Computed values

With TASK, we obtain for interstitial H near the interface of amorphous ZrO2 on amorphous Al2O3 (5.8 Å into the amorphous ZrO2 from interface 2, bonded to 1 O at charge +1, bonded to 2 Zr at charge -1) (remark: one site in one model; a metastable level in HSE06; the glass itself may hold the carrier; the H stays a proton, with its electrons on the stack's own atoms; the same calculation in HSE06 missed its lab check) a transition level above valence band of amorphous ZrO2 (+1/0) of 4.13 eV.